Simulation summary

rev-vdW-DF2 run on SiH₂Cl adsorbed on a silicon-terminated C54 TiSi₂(111) surface already carrying 4.4 CH₃CH(CH₃)O per square nanometer, 1.36 nm² cell (remark: the surface itself rearranges; the layer rearranges into a higher form than its reference, and a lower one may exist; the layer has a lower arrangement that the search missed; the search may have missed a lower arrangement of the layer) finished: maximum Si–H bond distance in the adsorbate = 1.86 Å
rev-vdW-DF2 run on cyclo[C(CH2CH3)(SiH2)CHCHCHCH] adsorbed on Co/Si-terminated CoSi2(110) finished: maximum Si–H bond distance in the adsorbate = 1.69 Å
rev-vdW-DF2 run on Si3H8 adsorbed on Ni/Si-terminated NiSi(111) precovered with 1.3 iPr-amd per nm², 1.54 nm² cell, iPr-amd: N,N'-diisopropylacetamidinate (remark: an adsorbed state may be short-lived; only a state on top of the layer, and a chemisorbed one may have been missed; it may split as it lands) finished: maximum Si–H bond distance in the adsorbate = 1.50 Å, d_Si–Si of the adsorbed species = 2.35 Å
rev-vdW-DF2 run on SiH₃N(CH₃)₂ on PF₃-precovered (2.9 nm⁻²) Ni-terminated δ-Ni₂Si(100), b<a<c, 1.05 nm² cell (remark: the layer rearranges into a higher form than its reference, and a lower one may exist; an adsorbed state may be short-lived; it may split as it lands) finished: maximum Si–H bond distance in the adsorbate = 1.75 Å